rutile titanium dioxide (space group P42/mnm), (001)-oriented surface, 4.5 Å thick by PW91 -> calculated band gap 1.31 eV [experimental value: bulk TiO2 (rutile, P42/mnm): band gap = 3.0 eV (direct)]
SiGe5N8 (space group Pm) by PET-OMat-S (machine-learned potential) -> energy of mixing from Si3N4 and Ge3N4 in the P63/m structure 10.07 meV/atom